When ordered Hf₀.₈Zr₀.₂N (R-3m, #166) is calculated with PET-MAD-S 1.6 (machine-learned potential), the ΔHf is -1.93 eV per atom.
We ran DFT (PBEsol) on silicon dioxide (C2/m, #12) and found that its ΔHf is -2.71 eV per atom. When SiO2 (phase not stated) is measured, the formation enthalpy is -217.7 kcal/mol (298 K, crystalline).
We ran SevenNet-0 (machine-learned potential) on IrRu₃ (R-3m, #166) and found that its ΔHf is 0.05 eV per atom.
When GaAl₂N₃ (P3m1, #156) (P3m1 atomic arrangement with 17% mixed pairs) is calculated with PET-OMat-S (machine-learned potential), the ΔHf is -1.14 eV per atom.
When EuAl₂Sb₄ (Pnma, #62) is calculated with PBE+U, the ΔHf is -0.34 eV per atom.
When a sheet of ZnHgBr4 is calculated with WC, the ΔHf is -0.84 eV per atom.
We ran DFT (PBEsol) on HgSbSe₂ (R-3m, #166) and found that its ΔHf is -0.16 eV per atom.
We ran RPBE on ZnC2Se2 (Pc) (remark: doubtful: it includes the strain energy of another functional's geometry) and found that its ΔHf is 0.94 eV per atom.
We ran MACE-MPA-0 (machine-learned potential) on Pb2ScTaO6 (Amm2) and found that its ΔHf is -2.51 eV per atom.
We ran LDA+SOC on WTaS₃Se (P3m1, #156) (remark: doubtful: it includes the strain energy of another functional's geometry) and found that its ΔHf is -0.97 eV per atom.
We ran TPSS on AgSbSe2 (P3m1) (remark: doubtful: it includes the strain energy of another functional's geometry) and found that its ΔHf is -0.06 eV per atom. Experimentally, AgSbSe2 (Fm-3m) has a formation enthalpy of -91 kJ/mol (298 K, EMF).
When Sb₂SSeTe (R3m, #160) is calculated with PBE+D3(BJ), the ΔHf is -0.25 eV per atom.
We ran rev-vdW-DF2 on P₄NI (P3m1, #156) and found that its ΔHf is 0.27 eV per atom.
We ran MACE-MPA-0 (machine-learned potential) on B20 nickel monosilicide and found that its ΔHf is -0.46 eV per atom. Measurements on NiSi (Pnma) find a formation enthalpy of -85.9 kJ/mol, or -0.445 eV/atom.
When ordered Hf₀.₂₅Zr₀.₇₅Se₂ (Cmmm, #65) is calculated with DFT (PBE) (remark: doubtful: it includes the strain energy of another functional's geometry), the ΔHf is -1.00 eV per atom.
When Na₂VCS (P-6m2, #187) is calculated with r2SCAN meta-GGA (remark: doubtful: it includes the strain energy of another functional's geometry), the ΔHf is -0.05 eV per atom.